Calculated properties

Calculations on the COOH* fragmentation step giving CO* + OH* on an Ru(0001) slab with rev-vdW-DF2 yield a C-O bond length in the transition state (breaking bond) of 1.69 Å, a rigid-slab imaginary frequency at the first-order saddle point, given as a positive number of 287 cm^-1, a net Bader charge of the adsorbate at the transition state of -0.49 e and a ZPE correction to E$_{a}$,fwd of -0.08 eV. With rev-vdW-DF2, we obtain for the decomposition of chemisorbed or physisorbed CH$_{3}$O to surface-bound CH$_{3}$ and O on Co/Si-terminated CoSi(100) a C-O bond length in the transition state (breaking bond) of 1.89 Å, a rigid-slab imaginary frequency at the first-order saddle point, given as a positive number of 625 cm^-1, a net Bader charge of the adsorbate at the transition state of -0.97 e and a ZPE correction to E$_{a}$,fwd of -0.11 eV. With rev-vdW-DF2, we obtain for splitting of COOH* into CO* + OH* on the mixed aluminum/cobalt-terminated CoAl(110) surface a C-O bond length in the transition state (breaking bond) of 1.72 Å, a rigid-slab imaginary frequency at the first-order saddle point, given as a positive number of 261 cm^-1, a net Bader charge of the adsorbate at the transition state of -1.12 e and a ZPE correction to E$_{a}$,fwd of -0.08 eV. With rev-vdW-DF2, we obtain for the splitting of COOH* into CO* and OH* on the TaSi$_{2}$(10-12) surface with silicon as the outermost layer (remark: the surface itself rearranges) a C-O bond length in the transition state (breaking bond) of 1.53 Å, a rigid-slab imaginary frequency at the first-order saddle point, given as a positive number of 137 cm^-1, a net Bader charge of the adsorbate at the transition state of -1.05 e and a ZPE correction to E$_{a}$,fwd of -0.06 eV.